Calculated properties

r²SCAN+rVV10 gives ZnEt2 adsorbed on amorphous Al2O3 with 7.2 OH per nm² (coverage 0.45 per nm², intact) (remark: not checked against measurements; one small patch, and a learned potential made the glass; the surface is metastable, as it has a lower form; at best metastable, as a reacted form is lower in r2SCAN+rVV10) an adsorption energy E_ads (negative = exothermic) of -1.10 eV. rev-vdW-DF2//r²SCAN+rVV10 gives atomic O adsorbed on GaAs(100)-(2×2), ending in As-S pairs (coverage 0.78 per nm²) (remark: not checked against measurements; a bond of the surface opens) an adsorption energy E_ads (negative = exothermic) of -5.14 eV and an adsorption energy relative to ½ O2 of -2.06 eV.